ZnNiY2 (space group Fm-3m) by HSE06 hybrid DFT => calculated band gap 0.00 eV
Al2Ga3Y(11-20) slab (space group P-3m1), 9.0 Å thick by DFT (PBEsol) => calculated band gap 0.00 eV
Y3Pt2AuZn3 (space group P-62m), (10-10) surface, 6.3 Å film by HSE06 hybrid DFT => calculated band gap 0.00 eV
PtSnO4(110) slab (space group I4_1md), 11.6 Å thick by HSE06 hybrid DFT => calculated band gap 1.83 eV